Relaxed structures from a DFT study of a Si vacancy near the interface of Si4O5N2 on Si(001)

They can include metastable forms and reference structures, such as a clean host or a free molecule. Learned potentials proposed many of the starting structures, and made any amorphous part.

A periodic cell (H12N44O108Si307, charge +2), relaxed in HSE06:
471
Lattice="11.5491 11.5491 0 -11.5491 11.5491 0 -0.5436 -0.5228 28.8671" pbc="T T T"
O -0.628 7.271 0.166
O -0.63 18.823 0.162
O -11.155 11.343 0.337
O 0.399 11.34 0.336
O -8.241 11.311 0.358
O 3.307 11.308 0.358
Si -1.241 11.407 0.527
Si 10.302 11.411 0.524
Si -2.245 3.824 0.581
O 5.155 6.024 0.617
Si -6.6 11.237 0.633
Si 4.948 11.24 0.634
Si -2.234 15.366 0.586
O 5.158 17.567 0.624
Si 2.2 3.555 0.658
Si -6.968 7.527 0.682
Si 4.58 7.534 0.679
Si 2.198 15.104 0.668
Si -6.365 14.831 0.827
Si 5.181 14.826 0.836
Si -2.067 7.438 1.002
Si 2.28 7.579 1.04
Si -2.07 18.984 0.997
Si 2.282 19.12 1.042
Si -9.701 11.339 1.141
Si 1.851 11.341 1.145
Si 9.565 13.327 1.842
O -5.992 8.061 1.873
O 5.553 8.062 1.875
Si -1.954 13.318 1.854
Si 1.803 5.517 2.04
Si -1.982 9.564 1.981
Si 9.562 9.563 1.972
Si -6.074 16.776 2.048
Si 1.805 17.06 2.048
Si -6.052 13.001 2.134
Si 5.483 12.996 2.15
Si 5.473 16.771 2.058
Si -2.158 5.51 2.237
Si -9.699 13.372 2.239
Si -2.158 17.055 2.232
Si -6.008 9.654 2.302
Si 5.539 9.656 2.302
Si 1.853 13.366 2.255
Si 1.823 9.412 2.401
Si 1.823 20.959 2.396
Si -3.953 13.251 3.266
Si 7.578 13.251 3.285
Si -0.178 1.85 3.422
Si -4.147 5.588 3.429
Si -0.133 5.558 3.444
Si -3.923 9.637 3.398
Si 7.624 9.642 3.397
Si -4.149 17.142 3.421
Si -0.138 17.089 3.441
Si 3.656 5.555 3.514
Si -0.199 9.444 3.539
Si -0.16 13.371 3.464
Si 3.656 17.096 3.527
Si -0.205 20.99 3.524
Si -7.838 13.254 3.629
Si 3.705 13.255 3.657
Si -7.854 9.555 3.752
Si 3.696 9.56 3.755
Si -4.043 7.596 4.713
Si 7.514 7.601 4.705
Si -4.028 15.185 4.728
Si 7.498 15.183 4.746
Si -0.182 7.496 4.835
Si 11.372 11.439 4.784
Si -3.948 11.469 4.823
Si 7.578 11.458 4.843
Si -0.182 19.031 4.818
Si -0.173 3.701 4.867
Si 3.71 7.504 4.879
Si -0.133 11.399 4.856
Si -7.84 15.223 4.907
Si -0.158 15.236 4.879
Si 3.706 15.22 4.933
Si 3.706 19.051 4.885
Si -7.896 11.439 5.06
Si 3.651 11.427 5.084
Si -2.134 7.527 6.145
Si -2.131 19.075 6.136
Si 1.764 3.639 6.227
Si -2.134 3.69 6.17
Si -5.9 7.542 6.192
Si 1.762 7.543 6.201
Si 5.651 7.561 6.179
Si -5.876 11.407 6.22
Si -2.056 11.435 6.204
Si 9.488 11.441 6.188
Si -5.898 15.175 6.193
Si -2.126 15.239 6.171
Si 5.648 15.205 6.23
Si 1.744 19.065 6.194
Si -9.875 11.416 6.251
Si 5.65 11.396 6.261
Si 1.756 15.207 6.255
Si 1.734 11.352 6.363
Si -2.143 5.622 7.539
Si -2.084 9.474 7.513
Si -5.844 17.167 7.512
Si -2.123 17.175 7.537
Si -2.068 21.029 7.494
Si 1.726 21.01 7.536
Si 1.717 1.758 7.618
Si 1.69 5.632 7.554
Si 5.642 9.438 7.611
Si -5.913 9.469 7.556
Si -5.912 13.296 7.595
Si -2.089 13.335 7.578
Si 1.733 13.303 7.638
Si 5.627 13.299 7.61
Si 9.452 13.334 7.572
Si 1.748 17.161 7.587
Si 5.645 17.164 7.56
Si 1.84 9.365 7.709
Si 3.697 5.308 8.674
Si -0.22 5.601 8.934
Si -7.885 9.486 8.868
Si -3.992 9.492 8.915
Si -0.169 9.5 8.913
Si 7.591 9.509 8.893
Si -7.869 13.264 8.896
Si -4.007 13.303 8.946
Si 3.685 13.263 8.935
Si 7.539 13.309 8.949
Si -0.196 17.179 8.926
Si 3.698 17.162 8.924
Si -0.174 21.035 8.899
Si -0.193 1.766 8.958
Si -4.02 5.627 8.954
Si -0.185 13.329 8.967
Si -4.002 17.179 8.957
Si 3.826 9.302 9.148
Si -0.201 7.584 10.233
Si 7.488 7.609 10.244
Si -0.175 -0.166 10.313
Si -4.036 3.683 10.277
Si -0.198 3.677 10.296
Si -7.894 7.588 10.252
Si -4.02 7.584 10.274
Si 3.686 11.345 10.331
Si -7.888 11.365 10.293
Si -4.025 11.39 10.323
Si -0.177 11.396 10.325
Si 7.53 11.396 10.323
Si -7.875 15.178 10.293
Si -4.028 15.23 10.268
Si -0.179 15.25 10.296
Si 3.682 15.203 10.271
Si -0.195 19.14 10.26
Si 5.409 7.81 11.388
Si -2.128 3.643 11.62
Si 1.737 3.65 11.631
Si -5.97 7.677 11.616
Si -2.118 15.206 11.613
Si 1.765 15.217 11.635
Si 5.594 15.25 11.631
Si -5.947 15.263 11.62
Si -2.122 19.175 11.617
Si -2.101 7.61 11.659
Si -9.79 11.382 11.684
Si -5.983 11.405 11.663
Si -2.099 11.409 11.687
Si 1.761 11.403 11.688
Si 5.582 11.441 11.684
Si 9.457 11.405 11.682
Si 1.73 19.118 11.65
Si 1.487 7.582 11.838
Si 5.425 5.807 12.693
Si -2.085 5.612 12.841
Si -6.028 5.71 12.841
Si -2.104 17.186 12.82
Si 1.755 5.569 12.975
Si -5.996 13.332 13.01
Si 5.567 13.348 13.036
Si 1.738 17.15 12.955
Si -2.111 1.768 13.059
Si 1.739 1.755 13.062
Si -9.759 9.467 13.076
Si -5.944 9.542 13.113
Si -2.116 9.512 13.078
Si 1.803 9.518 13.11
Si 5.578 9.542 13.063
Si 9.432 9.505 13.066
Si -2.117 13.329 13.053
Si 1.742 13.325 13.066
Si -4.117 17.402 13.936
Si -4.053 5.79 14.037
Si -0.241 17.012 14.231
Si -0.249 5.458 14.261
Si 3.696 5.708 14.289
Si 3.678 17.237 14.302
Si -0.191 1.718 14.439
Si -0.189 9.427 14.419
Si -4.081 13.312 14.373
Si -0.195 13.275 14.432
Si 7.481 13.293 14.388
Si -7.882 13.377 14.428
Si 3.668 13.382 14.438
Si -0.168 20.98 14.392
Si -7.85 9.468 14.523
Si 3.717 9.476 14.535
Si -4.008 9.645 14.522
Si 7.532 9.632 14.489
Si -4.273 15.48 15.214
Si -4.233 3.879 15.283
Si -0.135 7.374 15.538
Si -0.137 18.926 15.519
Si -4.03 7.558 15.581
Si 7.507 7.556 15.55
Si 3.597 3.832 15.72
Si 3.59 15.378 15.741
Si -0.275 3.623 15.834
Si -11.744 11.323 15.803
Si -0.197 11.34 15.81
Si -7.832 11.462 15.804
Si 3.724 11.472 15.814
Si -0.29 15.189 15.809
Si -7.82 7.481 15.866
Si 3.731 7.488 15.866
Si 7.6 11.546 16.044
Si -3.945 11.567 16.049
Si -2.502 3.876 16.749
Si -2.518 15.45 16.69
Si -2.082 7.085 16.778
Si -5.947 16.022 16.773
Si 5.605 16.005 16.791
Si -2.082 18.641 16.755
Si -5.774 6.806 16.948
Si 5.78 6.816 16.938
Si 1.685 6.887 16.924
Si 1.676 18.439 16.917
Si -9.815 11.751 17.014
Si 1.736 11.75 17.02
H 1.716 13.249 16.992
H -9.842 13.251 16.988
Si 1.693 4.385 17.053
Si 1.678 15.937 17.055
Si -5.993 11.525 17.301
Si 5.564 11.523 17.314
N -2.269 5.437 17.417
N -2.277 16.993 17.396
Si -1.892 11.529 17.478
Si 9.669 11.521 17.47
O -3.297 14.318 17.669
O -3.267 2.763 17.757
O 1.384 7.85 18.22
O -6.198 10.132 18.196
O 5.346 10.127 18.201
O 1.373 19.405 18.213
O -5.521 15.512 18.304
O 6.027 15.506 18.328
N -1.801 7.647 18.404
O -2.101 10.241 18.436
O 9.447 10.243 18.437
N -5.931 12.918 18.394
N 5.632 12.907 18.42
N -1.815 19.2 18.386
O -1.317 1.122 18.525
O 1.979 3.718 18.529
O -5.256 6.982 18.495
O 6.299 6.996 18.483
O -1.334 12.682 18.532
O 1.961 15.265 18.53
Si -4.666 14.153 18.555
Si 6.886 14.154 18.598
Si -1.866 17.576 18.935
Si -1.86 6.025 18.954
Si -2.178 8.953 19.414
Si -9.712 11.513 19.353
Si 1.836 11.511 19.358
O -0.431 17.028 19.446
Si -2.179 20.501 19.408
O -0.426 5.471 19.457
O -8.137 8.685 19.544
Si -7.13 9.96 19.543
O 3.412 8.682 19.556
Si 4.418 9.957 19.55
N -7.997 11.465 19.592
N 3.55 11.461 19.601
Si 1.807 8.386 19.682
Si 1.808 19.937 19.672
Si -7.024 12.893 19.772
Si 4.526 12.886 19.789
N 1.035 1.502 19.932
Si -4.416 7.074 19.886
N 1.035 13.048 19.931
Si -4.415 18.629 19.879
Si -0.689 1.325 20.032
Si 1.912 3.053 20.016
N -3.76 8.678 20.013
N 7.79 8.683 20.015
N -10.362 10.004 20.037
N 1.184 10.002 20.04
Si -0.689 12.878 20.033
O -4.126 13.847 20.038
Si 1.909 14.603 20.016
N -3.069 5.941 20.13
O 7.394 13.867 20.094
N -3.071 17.493 20.118
N -8.08 14.084 20.559
N 3.467 14.085 20.563
O 1.351 7.117 20.669
O -1.179 9.041 20.737
O 1.354 18.667 20.66
O -1.173 20.584 20.728
Si 0.437 5.721 20.815
O -6.148 9.725 20.801
O 5.403 9.722 20.805
O -3.998 11.25 20.814
O 7.544 11.257 20.825
Si 0.435 17.274 20.804
O -1.411 2.49 20.901
O 1.315 4.312 20.949
H -5.422 6.846 20.927
H 6.124 6.848 20.914
O -0.938 11.546 20.898
O 10.611 11.542 20.896
O -1.398 14.048 20.905
O 1.31 15.863 20.946
Si -4.547 9.751 21.075
Si 7.003 9.754 21.078
Si -0.101 10.198 21.174
Si -4.501 12.748 21.197
Si 7.034 12.747 21.232
Si -0.099 21.744 21.168
N -6.18 12.741 21.304
N 5.353 12.728 21.332
Si -2.538 5.658 21.738
Si -2.537 17.214 21.727
N -0.802 5.891 22.03
N -0.802 17.446 22.022
H -8.631 12.066 22.07
H 2.889 12.081 22.078
Si -7.665 13.167 22.06
Si 3.867 13.172 22.07
O -2.911 4.163 22.217
O -2.91 15.719 22.208
Si -2.302 2.674 22.269
Si -2.299 14.231 22.265
O -3.573 13.234 22.422
O 7.975 13.224 22.451
O -3.467 18.252 22.55
O -3.466 6.698 22.56
O -4.256 9.266 22.603
O 7.295 9.269 22.606
O -11.007 10.364 22.658
O 0.542 10.366 22.662
Si -4.336 7.817 23.324
Si 7.214 7.817 23.321
O -5.919 7.425 23.379
O 5.63 7.428 23.376
O -1.394 2.435 23.573
O -7.583 13.584 23.633
O 3.95 13.591 23.643
O -1.408 13.986 23.579
H 1.243 4.729 23.733
Si -0.596 6.169 23.725
H 1.261 16.3 23.722
Si -0.595 17.722 23.718
O -0.755 7.748 24.093
O -0.757 19.3 24.087
Si -10.542 10.885 24.152
Si 1.005 10.886 24.157
N 0.847 5.456 24.313
N 0.847 17.009 24.31
H -4.477 4.376 24.355
O -1.916 5.543 24.449
O -8.32 8.081 24.352
O 3.228 8.083 24.353
O -9.042 11.495 24.354
O 2.506 11.494 24.364
H -4.472 15.922 24.351
O -1.915 17.094 24.442
O 0.042 0.54 24.612
O 0.038 12.091 24.61
Si -6.842 7.506 24.704
Si 4.707 7.508 24.703
Si -1.066 1.655 24.945
N -3.728 7.751 24.926
Si -7.962 12.586 24.904
Si 3.582 12.589 24.914
Si -1.07 13.205 24.949
N -3.728 19.3 24.923
N 0.882 9.483 25.126
N 0.884 21.031 25.123
N -4.439 4.951 25.183
N -4.436 16.501 25.177
Si -3.171 6.092 25.318
Si -3.168 17.642 25.312
O -6.939 6.025 25.392
O 4.612 6.027 25.39
Si -0.638 8.753 25.365
O -6.643 11.803 25.424
O 4.907 11.81 25.428
Si -0.637 20.303 25.36
O -1.761 9.902 25.479
O 9.788 9.903 25.477
Si -9.355 8.49 25.552
Si 2.194 8.491 25.552
O -2.336 12.458 25.628
O 9.213 12.459 25.62
N -6.177 8.613 25.843
N 5.373 8.616 25.84
O -0.539 2.762 25.987
Si 1.342 5.538 25.964
Si -4.496 8.829 26.05
Si 7.054 8.831 26.046
N -4.28 10.549 26.048
N 7.269 10.552 26.047
O -0.539 14.311 25.99
Si 1.343 17.087 25.962
O -8.499 13.507 26.122
O 3.045 13.504 26.135
Si -5.809 5.144 26.184
O 1.802 7.064 26.218
Si -5.806 16.694 26.178
O 1.805 18.613 26.218
Si -2.651 11.01 26.275
Si 8.899 11.012 26.27
O 2.475 4.464 26.395
O 2.472 16.011 26.395
O -0.647 7.907 26.737
O -8.598 9.355 26.675
O 2.951 9.355 26.676
Si -5.631 11.459 26.66
Si 5.921 11.464 26.662
O -0.645 19.455 26.732
N -6.444 15.225 26.81
N 5.099 15.226 26.817
N -2.673 6.165 26.941
N -2.671 17.713 26.935
N -0.001 5.24 27.009
Si -8.14 14.838 27.009
Si 3.404 14.837 27.018
N 0 16.789 27.007
Si -7.103 9.09 27.191
Si 4.448 9.094 27.19
O -5.085 12.839 27.311
O 6.468 12.843 27.315
Si -0.404 3.602 27.351
O -5.244 6.024 27.438
Si -1.084 6.504 27.427
Si -0.401 15.152 27.354
O -5.241 17.571 27.434
Si -1.083 18.053 27.423
O -4.096 8.376 27.564
O 7.455 8.376 27.559
Si -3.912 6.794 27.948
N -6.46 10.532 27.893
N 5.09 10.535 27.894
O -2.329 11.012 27.871
O 9.22 11.018 27.867
Si -5.476 14.292 27.939
Si 6.069 14.295 27.944
Si -3.91 18.343 27.942
O 0.705 2.834 28.229
O 0.705 14.383 28.235
O -1.678 3.572 28.314
O -7.173 7.895 28.261
O 4.381 7.899 28.26
O -1.674 15.128 28.317
O -4.132 3.418 28.53
O -4.123 14.945 28.534
H 1.216 7.287 28.551
H 1.221 18.827 28.552
N -8.363 14.536 28.728
N 3.184 14.535 28.737

A periodic cell (H12N44O108Si307, charge +1, net moment 1 μB), relaxed in HSE06:
471
Lattice="11.5491 11.5491 0 -11.5491 11.5491 0 -0.5436 -0.5228 28.8671" pbc="T T T"
O -0.626 7.273 0.164
O -0.628 18.823 0.159
O -11.152 11.344 0.336
O 0.402 11.338 0.338
O -8.239 11.311 0.357
O 3.309 11.305 0.358
Si -1.238 11.406 0.533
Si 10.305 11.41 0.525
Si -2.24 3.824 0.582
O 5.156 6.023 0.619
Si -6.597 11.24 0.635
Si 4.95 11.239 0.639
Si -2.23 15.363 0.59
O 5.159 17.569 0.624
Si 2.203 3.557 0.661
Si -6.965 7.53 0.683
Si 4.582 7.533 0.681
Si 2.199 15.104 0.67
Si -6.364 14.832 0.83
Si 5.182 14.827 0.839
Si -2.063 7.439 1.005
Si 2.284 7.579 1.046
Si -2.067 18.984 0.998
Si 2.284 19.121 1.045
Si -9.698 11.341 1.143
Si 1.853 11.339 1.149
Si 9.568 13.327 1.84
O -5.984 8.066 1.867
O 5.56 8.062 1.872
Si -1.949 13.316 1.863
Si 1.807 5.517 2.047
Si -1.976 9.563 1.989
Si -1.985 21.111 1.974
Si -6.05 13.002 2.138
Si -6.073 16.777 2.053
Si 5.476 16.774 2.059
Si 1.807 17.061 2.05
Si -2.151 5.51 2.239
Si 5.484 12.996 2.151
Si -9.695 13.373 2.241
Si -2.155 17.055 2.233
Si -6.004 9.657 2.305
Si 5.543 9.654 2.306
Si 1.856 13.365 2.257
Si 1.828 9.412 2.409
Si 1.826 20.961 2.398
Si -3.951 13.252 3.275
Si 7.582 13.252 3.284
Si -0.176 1.852 3.421
Si -4.143 5.589 3.429
Si -3.919 9.637 3.404
Si 7.628 9.641 3.4
Si -4.145 17.141 3.425
Si -0.135 17.086 3.443
Si -0.128 5.56 3.452
Si 3.66 5.556 3.522
Si -0.193 9.442 3.55
Si -0.151 13.361 3.476
Si 3.659 17.096 3.529
Si -0.202 20.988 3.526
Si -7.835 13.258 3.634
Si 3.706 13.252 3.661
Si -7.85 9.556 3.754
Si 3.701 9.558 3.761
Si -4.037 7.596 4.717
Si 7.516 7.599 4.71
Si -4.03 15.187 4.739
Si 7.501 15.184 4.747
Si 11.378 11.441 4.782
Si -3.941 11.469 4.831
Si 7.585 11.461 4.842
Si -0.178 19.029 4.82
Si -0.173 3.699 4.869
Si -0.171 7.496 4.85
Si 3.715 7.504 4.891
Si -0.115 11.389 4.877
Si -7.841 15.224 4.916
Si -0.155 15.233 4.881
Si 3.707 15.219 4.934
Si 3.71 19.052 4.888
Si -7.891 11.44 5.063
Si 3.657 11.426 5.091
Si -2.125 19.074 6.138
Si 1.759 3.638 6.233
Si -2.134 3.692 6.173
Si -5.896 7.543 6.195
Si -2.129 7.526 6.153
Si 1.773 7.541 6.223
Si 5.657 7.568 6.19
Si -5.871 11.409 6.225
Si -2.048 11.428 6.214
Si 9.495 11.445 6.186
Si -5.9 15.185 6.208
Si -2.123 15.237 6.176
Si 5.65 15.207 6.23
Si 1.748 19.062 6.196
Si -9.871 11.415 6.252
Si 5.661 11.399 6.261
Si 1.758 15.201 6.257
Si 1.756 11.325 6.394
Si -2.141 5.621 7.546
Si -2.065 9.468 7.527
Si -5.852 17.178 7.532
Si -2.122 17.173 7.54
Si -2.051 21.032 7.49
Si 1.734 21.009 7.537
Si 1.716 1.756 7.62
Si 1.684 5.623 7.564
Si -5.903 9.47 7.561
Si 5.658 9.453 7.615
Si -5.911 13.299 7.602
Si -2.084 13.332 7.583
Si 1.739 13.296 7.641
Si 5.631 13.302 7.608
Si 9.455 13.335 7.574
Si 1.75 17.156 7.588
Si 5.646 17.164 7.562
Si 1.885 9.341 7.763
Si 3.685 5.307 8.695
Si -0.225 5.617 8.949
Si -7.879 9.483 8.869
Si -3.982 9.487 8.92
Si -0.148 9.47 8.933
Si 7.613 9.513 8.886
Si -7.872 13.261 8.901
Si 3.691 13.259 8.938
Si 7.542 13.311 8.949
Si -0.194 17.176 8.928
Si 3.698 17.16 8.926
Si -0.164 21.034 8.9
Si -0.192 1.769 8.963
Si -4.022 5.63 8.957
Si -4.004 13.305 8.95
Si -0.179 13.319 8.973
Si -3.999 17.187 8.961
Si 3.909 9.256 9.222
Si 7.491 7.622 10.246
Si -0.173 -0.167 10.314
Si -4.034 3.685 10.279
Si -0.194 3.681 10.299
Si -7.902 7.585 10.254
Si -4.031 7.583 10.286
Si -0.201 7.577 10.283
Si 3.696 11.343 10.331
Si -7.887 11.362 10.295
Si -4.019 11.389 10.325
Si -0.165 11.382 10.328
Si 7.535 11.398 10.322
Si -7.884 15.171 10.299
Si -4.031 15.235 10.27
Si -0.178 15.244 10.296
Si 3.683 15.2 10.271
Si -0.197 19.138 10.262
Si 5.367 7.869 11.294
Si -2.127 3.647 11.623
Si 1.735 3.656 11.647
Si -2.111 7.605 11.646
Si -5.983 7.679 11.611
Si -2.119 15.206 11.612
Si 1.764 15.207 11.637
Si -5.954 15.28 11.617
Si 5.594 15.254 11.632
Si 1.724 19.113 11.647
Si -2.124 19.177 11.612
Si 1.649 7.544 11.713
Si -9.79 11.378 11.687
Si -5.98 11.41 11.662
Si -2.092 11.401 11.688
Si 1.772 11.376 11.695
Si 9.459 11.405 11.683
Si 5.587 11.452 11.685
Si 5.397 5.854 12.646
Si -2.09 5.615 12.847
Si -6.032 5.714 12.842
Si -2.114 17.188 12.818
Si 1.719 5.585 12.974
Si 5.575 9.544 13.047
Si -5.997 13.343 13.005
Si -2.116 13.325 13.049
Si 5.569 13.354 13.039
Si 1.732 17.144 12.953
Si -2.111 1.769 13.059
Si 1.736 1.753 13.062
Si -9.76 9.462 13.075
Si -5.944 9.543 13.111
Si -2.113 9.502 13.077
Si 1.794 9.465 13.081
Si 9.432 9.504 13.065
Si 1.742 13.309 13.06
Si -4.146 17.414 13.905
Si -4.058 5.789 14.037
Si -0.25 17.01 14.226
Si -0.25 5.438 14.262
Si 3.679 5.713 14.261
Si 3.672 17.235 14.299
Si -0.194 1.718 14.442
Si -0.17 9.425 14.401
Si -4.083 13.317 14.368
Si -0.196 13.268 14.431
Si 7.481 13.296 14.389
Si -7.884 13.379 14.425
Si 3.665 13.378 14.437
Si -0.169 20.978 14.389
Si -7.85 9.467 14.519
Si 3.705 9.472 14.508
Si -4.006 9.643 14.515
Si 7.524 9.63 14.476
Si -4.282 15.493 15.197
Si -4.234 3.881 15.287
Si -0.137 7.369 15.525
Si 7.501 7.554 15.539
Si -0.14 18.924 15.516
Si -4.031 7.559 15.582
Si 3.596 3.842 15.704
Si 3.586 15.375 15.738
Si -0.285 3.618 15.841
Si 3.727 7.488 15.849
Si -11.748 11.321 15.8
Si -0.203 11.328 15.805
Si -7.833 11.462 15.799
Si 3.722 11.46 15.804
Si -0.296 15.186 15.801
Si -7.821 7.479 15.863
Si 7.596 11.543 16.04
Si -3.947 11.567 16.043
Si -2.526 15.455 16.675
Si -2.089 18.641 16.745
Si -2.501 3.874 16.751
Si -2.077 7.088 16.771
Si -5.953 16.026 16.764
Si 5.601 16.005 16.791
Si -5.775 6.806 16.945
Si 5.772 6.82 16.927
Si 1.683 6.888 16.911
Si 1.674 18.438 16.911
Si 1.69 4.387 17.045
Si 1.733 11.746 17.009
Si -9.817 11.751 17.008
H 1.717 13.245 16.991
H -9.843 13.251 16.988
Si 1.673 15.934 17.048
Si -5.993 11.525 17.294
Si 5.558 11.522 17.308
N -2.27 5.44 17.416
N -2.282 16.993 17.39
Si -1.892 11.531 17.472
Si 9.663 11.521 17.464
O -3.303 14.321 17.657
O -3.273 2.765 17.762
O 1.385 7.846 18.216
O -6.199 10.134 18.196
O 5.344 10.128 18.203
O 1.373 19.403 18.211
O -5.525 15.514 18.297
O 6.017 15.506 18.332
N -1.801 7.65 18.402
O -2.103 10.246 18.439
O 9.445 10.244 18.437
N -5.934 12.918 18.389
N 5.627 12.906 18.419
N -1.822 19.2 18.381
O -1.323 1.12 18.524
O 1.984 3.721 18.524
O -5.264 6.982 18.497
O 6.296 6.998 18.475
O -1.341 12.684 18.533
Si -4.67 14.156 18.545
O 1.957 15.267 18.527
Si 6.879 14.155 18.596
Si -1.861 6.028 18.949
Si -1.871 17.576 18.927
Si -9.714 11.514 19.345
Si 1.832 11.51 19.347
Si -2.179 8.955 19.41
O -0.436 17.03 19.444
Si -2.182 20.501 19.403
O -0.43 5.471 19.459
O -8.138 8.687 19.545
Si -7.131 9.962 19.54
Si 4.415 9.957 19.549
O 3.41 8.682 19.559
N -8 11.466 19.592
N 3.546 11.46 19.602
Si 1.804 8.385 19.675
Si 1.806 19.937 19.667
Si -7.026 12.894 19.765
Si 4.521 12.884 19.786
N 1.033 1.504 19.927
Si -4.418 7.076 19.883
N 1.032 13.048 19.927
Si -4.42 18.631 19.869
Si -0.691 1.325 20.027
Si 1.911 3.055 20.008
N -3.762 8.679 20.011
N 7.788 8.683 20.013
N -10.364 10.004 20.032
N 1.18 10.001 20.034
Si -0.691 12.879 20.029
O -4.127 13.848 20.029
Si 1.905 14.602 20.011
N -3.071 5.943 20.128
O 7.386 13.869 20.095
N -3.074 17.494 20.114
N -8.082 14.085 20.555
N 3.463 14.085 20.562
O 1.349 7.119 20.668
O -1.183 9.043 20.738
O 1.351 18.668 20.658
O -1.175 20.584 20.724
Si 0.436 5.722 20.811
O -6.15 9.727 20.8
O 5.4 9.723 20.806
O -3.999 11.251 20.812
O 7.541 11.258 20.828
Si 0.432 17.275 20.799
O -1.414 2.488 20.9
O 1.315 4.313 20.946
H -5.419 6.849 20.928
H 6.123 6.849 20.908
O -0.938 11.549 20.901
O 10.612 11.543 20.897
O -1.397 14.049 20.905
O 1.306 15.864 20.943
Si -4.549 9.752 21.07
Si 7 9.754 21.075
Si -0.102 10.2 21.169
Si 7.028 12.748 21.231
Si -4.502 12.751 21.188
Si -0.1 21.744 21.163
N -6.181 12.743 21.299
N 5.348 12.726 21.331
Si -2.538 5.66 21.733
Si -2.539 17.215 21.72
N -0.802 5.892 22.03
N -0.804 17.446 22.02
H -8.63 12.068 22.068
H 2.88 12.084 22.079
Si -7.665 13.169 22.053
Si 3.862 13.171 22.067
O -2.91 4.165 22.216
O -2.91 15.721 22.206
Si -2.306 2.674 22.266
Si -2.301 14.232 22.262
O -3.576 13.236 22.416
O 7.969 13.227 22.451
O -3.468 18.251 22.549
O -3.464 6.698 22.562
O -4.257 9.267 22.601
O 7.293 9.269 22.604
O -11.008 10.361 22.655
O 0.543 10.365 22.659
Si -4.334 7.818 23.322
Si 7.214 7.817 23.318
O -5.918 7.425 23.379
O 5.63 7.426 23.377
O -1.4 2.435 23.573
O -7.582 13.583 23.629
O 3.949 13.59 23.641
O -1.414 13.986 23.58
H 1.253 4.742 23.727
Si -0.596 6.171 23.723
H 1.261 16.3 23.718
Si -0.596 17.721 23.714
O -0.755 7.75 24.092
Si -10.542 10.884 24.147
O -0.755 19.3 24.084
Si 1.005 10.886 24.153
N 0.848 5.459 24.312
H -4.477 15.93 24.346
N 0.845 17.006 24.307
H -4.476 4.379 24.354
O -8.318 8.08 24.351
O 3.229 8.083 24.352
O -9.042 11.496 24.353
O 2.505 11.495 24.365
O -1.914 17.095 24.442
O -1.914 5.544 24.451
O 0.041 0.539 24.606
O 0.037 12.091 24.606
Si -6.84 7.506 24.705
Si 4.708 7.508 24.703
Si -1.066 1.655 24.944
N -3.728 7.753 24.925
Si -7.961 12.587 24.901
Si 3.583 12.589 24.913
Si -1.071 13.205 24.949
N -3.729 19.301 24.921
N 0.883 9.483 25.124
N 0.885 21.031 25.12
N -4.437 4.953 25.183
N -4.436 16.502 25.177
Si -3.169 6.095 25.318
Si -3.168 17.644 25.311
O -6.937 6.025 25.393
O 4.613 6.027 25.391
Si -0.637 8.754 25.364
O -6.643 11.802 25.422
O 4.907 11.81 25.428
Si -0.637 20.303 25.357
Si -9.354 8.489 25.549
O -1.76 9.903 25.482
O 9.789 9.903 25.474
Si 2.195 8.492 25.552
O -2.334 12.458 25.633
O 9.216 12.458 25.622
N -6.176 8.614 25.842
N 5.373 8.616 25.84
O -0.535 2.761 25.985
Si 1.344 5.538 25.963
Si -4.495 8.83 26.049
Si 7.054 8.831 26.045
N -4.278 10.55 26.049
N 7.27 10.552 26.047
O -0.536 14.309 25.989
Si 1.342 17.085 25.96
O -8.496 13.509 26.118
O 3.047 13.505 26.134
Si -5.806 5.144 26.186
O 1.805 7.065 26.218
Si -5.804 16.694 26.179
O 1.805 18.612 26.214
Si -2.649 11.009 26.28
Si 8.9 11.01 26.271
O 2.476 4.464 26.393
O 2.473 16.011 26.394
O -0.644 7.906 26.735
O -8.598 9.355 26.673
O 2.953 9.356 26.675
Si -5.631 11.459 26.66
Si 5.92 11.464 26.664
O -0.645 19.454 26.728
N -6.443 15.226 26.81
N 5.101 15.226 26.818
N -2.672 6.167 26.94
N -2.671 17.714 26.933
N 0 5.24 27.007
Si -8.139 14.838 27.01
Si 3.405 14.838 27.019
N 0 16.788 27.005
Si -7.103 9.091 27.191
Si 4.449 9.094 27.191
O -5.086 12.84 27.309
O 6.468 12.844 27.315
Si -0.402 3.602 27.35
O -5.241 6.025 27.439
Si -1.082 6.504 27.426
Si -0.399 15.15 27.354
O -5.24 17.57 27.435
Si -1.082 18.052 27.421
O -4.095 8.377 27.563
O 7.456 8.376 27.557
N -6.461 10.532 27.892
N 5.09 10.534 27.895
O -2.328 11.01 27.876
O 9.223 11.013 27.866
Si -5.474 14.293 27.942
Si 6.071 14.295 27.948
Si -3.909 18.343 27.943
Si -3.91 6.796 27.95
O 0.707 2.838 28.23
O 0.708 14.383 28.234
O -1.678 3.572 28.309
O -7.174 7.894 28.258
O 4.38 7.896 28.258
O -1.673 15.125 28.315
O -4.13 3.418 28.531
O -4.12 14.94 28.536
H 1.22 7.287 28.557
H 1.224 18.827 28.554
N -8.361 14.536 28.727
N 3.185 14.535 28.737
